First-principles data

Within rev-vdW-DF2, Fe1 S1 (P4/nmm) is found to have a lattice parameter along the a axis of 3.571 Å and a lattice constant c of 4.974 Å. In experiments on Fe1 S1 (P4/nmm), a = 3.676, c = 5.032 Å (tetragonal, natural mineral, metal-rich M1.05S with some Ni and Co).
Indium-site germanium in ordered In$_{0.5}$Ga$_{1.5}$S$_{3}$ (R3) (on 1 of 4 sublattice sites) was studied in PBE, where its lattice parameter along the a axis equals 6.312 Å, its lattice constant c equals 17.08 Å, its doped-site bond distance d$_{avg}$, averaged over the 6 nearest neighbours equals 2.558 Å and its volume change per atom equals -0.434 %.
Within PBE, In2GaAlP3As (Cm) is found to have a lattice parameter along the a axis of 7.075 Å, a b lattice parameter of 4.086 Å, a lattice constant c of 13.63 Å, a density of 4.228 g/cc, a mean NN distance of 2.465 Å and a mean separation ⟨d⟩ between gallium and its 4 closest neighbors of 2.447 Å.
Within r2SCAN, boron-site silicon (site 1 of 4) in As1 B12 P1 (R3m) (on 1 of 48 sublattice sites) is found to have a lattice parameter along the a axis of 6.101 Å, a lattice constant c of 11.96 Å, a doped-site bond distance d$_{avg}$, averaged over the 6 nearest neighbours of 2.008 Å and a volume change per atom of 2.038 %.